Computed values

rhombohedral SrTiH₄ (space group R3̄m), at p = 4 GPa by PET-MAD-S 1.6 (machine-learned potential) (remark: without LO-TO splitting) -> highest zone-center phonon frequency 1456 cm⁻¹
tetragonal Cu₂HgSiSe₄ (space group I4̄2m) by DFT (PBEsol) (remark: without LO-TO splitting) -> highest zone-center phonon frequency 399 cm⁻¹
tetragonal FeCu₃ (space group I4/mmm) by HSE06 hybrid DFT (remark: without LO-TO splitting) -> highest zone-center phonon frequency 236 cm⁻¹
rhombohedral InAlTe₂ (space group R3̄m) by PET-OMAD-S (machine-learned potential) (remark: without LO-TO splitting) -> highest zone-center phonon frequency 250 cm⁻¹
tetragonal Au₂HgGeS₄ (space group I4̄2m) by DFT (PBEsol) (remark: without LO-TO splitting) -> highest zone-center phonon frequency 341 cm⁻¹
orthorhombic Ge₅S₃Se₂ (space group Immm) by DFT (PBEsol) (remark: without LO-TO splitting) -> highest zone-center phonon frequency 232 cm⁻¹
hexagonal GdCdGa (space group P6₃/mmc) by SevenNet-l3i5 (machine-learned potential) (remark: without LO-TO splitting) -> highest zone-center phonon frequency 175 cm⁻¹
rhombohedral Ni₆In (space group R3̄) by PET-OMat-S (machine-learned potential) (remark: without LO-TO splitting) -> highest zone-center phonon frequency 263 cm⁻¹
monoclinic Rb₂CaZn₂S₄ (space group C2/m) by r2SCAN meta-GGA (remark: without LO-TO splitting) -> highest zone-center phonon frequency 331 cm⁻¹
tetragonal UCoSn₅ (space group P4/mmm) by DFT (PBEsol) (remark: without LO-TO splitting) -> highest zone-center phonon frequency 178 cm⁻¹
B2 AgMg (space group Pm3̄m) by MACE-MPA-0 (machine-learned potential) (remark: without LO-TO splitting) -> highest zone-center phonon frequency 186 cm⁻¹
cubic Ir₃Ge (space group Fm3̄m) by DFT (PBEsol) (remark: without LO-TO splitting) -> highest zone-center phonon frequency 150 cm⁻¹
monoclinic C₄H₈N₂OS (space group P2₁/c) by r2SCAN+D3(BJ) (remark: without LO-TO splitting) -> highest zone-center phonon frequency 3519 cm⁻¹
orthorhombic Ni₈Bi₂P (space group Immm) by PET-OMat-S (machine-learned potential) (remark: without LO-TO splitting) -> highest zone-center phonon frequency 368 cm⁻¹
monoclinic C₈H₄N₂S₂ (space group P2₁/c), at p = 2 GPa by rVV10 (remark: without LO-TO splitting) -> highest zone-center phonon frequency 3151 cm⁻¹
tetragonal Sr₂CaSnO (space group P4/mmm) by DFT (PBEsol) (remark: without LO-TO splitting) -> highest zone-center phonon frequency 281 cm⁻¹
tetragonal FeCo₄Ni₄ (space group I4/mmm) by EAM (force field) (remark: without LO-TO splitting) -> highest zone-center phonon frequency 275 cm⁻¹
triclinic C₁₀H₈ClN₃ (space group P1̄) by r2SCAN+D3(BJ) (remark: without LO-TO splitting) -> highest zone-center phonon frequency 3248 cm⁻¹
orthorhombic Mg₂ScIn₃ (space group Cmmm) by MACE-MPA-0 (machine-learned potential) (remark: without LO-TO splitting) -> highest zone-center phonon frequency 201 cm⁻¹
trigonal Fe₂Pt₇ (space group P3̄1m) by EAM (force field) (remark: without LO-TO splitting) -> highest zone-center phonon frequency 212 cm⁻¹
trigonal BaRuCoO₆ (space group P3̄1m) by PET-OMat-S (machine-learned potential) (remark: without LO-TO splitting) -> highest zone-center phonon frequency 627 cm⁻¹
tetragonal PtAl₄Ga (space group P4/mmm) by PET-OMat-S (machine-learned potential) (remark: without LO-TO splitting) -> highest zone-center phonon frequency 327 cm⁻¹
orthorhombic Ca₂ZnTe₃ (space group Immm) by PET-OMAD-S (machine-learned potential) (remark: without LO-TO splitting) -> highest zone-center phonon frequency 191 cm⁻¹
monoclinic Ge₃Si (space group P2₁/m) by Tersoff (force field) (remark: without LO-TO splitting) -> highest zone-center phonon frequency 494 cm⁻¹
Cu2Ge2SSe3 (space group Cmmm) by PET-OMat-S (machine-learned potential) (remark: without LO-TO splitting) -> highest zone-center phonon frequency 224 cm⁻¹
tetragonal barium thioaluminate (BaAl₂S₄) (space group I422) by DFT (PBEsol) (remark: without LO-TO splitting) -> highest zone-center phonon frequency 505 cm⁻¹
TiRu5CoAl5 (space group I-4m2) by PET-OMat-S (machine-learned potential) (remark: without LO-TO splitting) -> highest zone-center phonon frequency 344 cm⁻¹
YSc2As3 (space group I4/mmm) by DFT (PBEsol) (remark: without LO-TO splitting) -> highest zone-center phonon frequency 240 cm⁻¹
cubic ytterbium monoselenide (YbSe) (space group Pm3̄m), keeping the PuSe lattice by DFT (PBEsol) (remark: without LO-TO splitting) -> highest zone-center phonon frequency 94 cm⁻¹
monoclinic CoFe₈Pt₃ (space group P2/m) by PET-OMat-S (machine-learned potential) (remark: without LO-TO splitting) -> highest zone-center phonon frequency 263 cm⁻¹
monoclinic V₅Pt (space group C2/m) by r2SCAN meta-GGA (remark: without LO-TO splitting) -> highest zone-center phonon frequency 347 cm⁻¹
trigonal SrCa₂Te₃ (space group P3̄m1) by DFT (PBEsol) (remark: without LO-TO splitting) -> highest zone-center phonon frequency 215 cm⁻¹